the reaction Ru(EtCp)(dmpd)* → Ru(CH3C(CH2)CC(CH2)CH3)(EtCp)* + H* on Ru(10-11), dmpd: 2,4-dimethylpentadienyl by r2SCAN+rVV10//rev-vdW-DF2 (remark: the same calculation in rev-vdW-DF2 missed its lab check) => forward activation barrier from the adsorbed reactant 0.92 eV, E_a,app (from the gas-phase reactant) -1.37 eV
the reaction Si2H6* → SiH3SiH2* + H* on Mo(110) precovered with 10.7 F per nm², 1.12 nm² cell by rev-vdW-DF2 (remark: this method missed its lab check on clean surfaces' barriers; the layer rearranges into a higher form than its reference, and a lower one may exist; an adsorbed state may be short-lived; it may split as it lands; the layer has a lower arrangement that the search missed) => forward activation barrier from the adsorbed reactant 0.07 eV